layer of atomic H on the stepped Mo(321) surface, 14.4 H/nm² by BEEF-vdW on rescaled rev-vdW-DF2 geometries (remark: the same calculation in rev-vdW-DF2 missed its lab check on pure metals) → mean adsorption energy per H atom (H taken from gaseous ½ H2, negative if exothermic) -0.51 eV